crystal & space group & system & theory & remark & result \\
\hline
CdZnCs$_4$Sb$_2$H$_2$ & Pm & +1% [001] uniaxial strain & r²SCAN & - & energy relative to the unstrained cell 0.144 meV/atom; uniaxial stress, positive in tension 0.132 GPa \\
RhTi$_2$ & I4/mmm & -1.5% [001] uniaxial strain & SevenNet-l3i5 (machine-learned potential) & - & energy relative to the unstrained cell 0.746 meV/atom; uniaxial stress, positive in tension -1.030 GPa \\
Cr4FeAl2O & P-3m1 & - & PBEsol & - & energy of formation -0.23 eV per atom \\
Cr$_6$C$_5$ & C2/m & - & HSE06 & - & energy of formation 0.59 eV per atom \\
Ta2TiSi2C5 & P3m1 & P3m1 order with 10% unlike pairs & HSE06 & doubtful: it includes the strain energy of another functional's geometry & energy of formation -0.10 eV per atom \\
Ag$_3$AsSe$_3$ & R3c & biaxially strained by -1.5% in the (0001) plane & r²SCAN & - & mean electron mass 0.36 electron masses \\
stannite ZnCu$_2$SiTe$_4$ & I$\bar{4}$2m & - & PBEsol & doubtful: the gap is so narrow that the bands may be inverted & hole mass (harmonic mean over directions) 0.118 m_e \\
WVNb$_2$ & P4/mmm & - & PBEsol & - & elastic constant C13 165.3 GPa; elastic constant C33 314.3 GPa; elastic constant C44 23.45 GPa; Poisson's ratio (Hill average) 0.414; longitudinal speed of sound in a polycrystal 4.916 km/s; transverse speed of sound in a polycrystal 1.879 km/s \\
D019 Ir$_3$W & - & biaxially strained by +1.6% in the (11$\bar{2}$0) plane & r²SCAN & - & density of states within about 0.2 eV of the Fermi level 0.540 states/eV per atom; energy relative to the unstrained cell 17.44 meV/atom; mean in-plane stress, positive in tension 11.73 GPa \\
ZrV2WN2 & I-4m2 & - & GAM & doubtful: it includes the strain energy of another functional's geometry & energy relative to the P4mm order -85.42 meV/atom \\
Al$_2$Co$_8$TaW & P3m1 & - & LDA & doubtful: it includes the strain energy of another functional's geometry & energy of formation -0.24 eV per atom \\
Ag$_5$CrP & P4/mmm & - & r²SCAN & not the ground state & density of states within about 0.2 eV of the Fermi level 0.338 states/eV per atom; spin polarisation near the Fermi level 23.45 %; largest spin moment on one atom 3.730 μB \\